Within HSE06 hybrid DFT, an N dangling bond (backed by two Si) with Se in place of the N near the interface of SiO2 on Si3N4 (6.0 Å deep in a-Si3N4, measured from interface 2) (remark: one site in one model; shallow levels aren't counted) is found to have a thermodynamically stable charge state with EF at the valence band maximum of amorphous Si3N4 of 2 e and an equilibrium defect charge in the n-type limit, EF = EC of amorphous Si3N4 of 0.00 e.